Simulation summary

EAM (force field) run on CuFePt6 in P4/mmm (remark: without LO-TO splitting) finished: highest zone-center phonon frequency = 202 cm-1
OFR2 run on BaTa7O9 in P4/mmm finished: volume = 12.7 Å³/atom
HSE run on GaSc2N3 in Imm2 finished: calculated smallest direct gap = 4.094 eV, median energy of the optical transitions = 7.191 eV
GGA-PBEsol run on MnNi12Pt3 in P4/mmm finished: bulk modulus = 224 GPa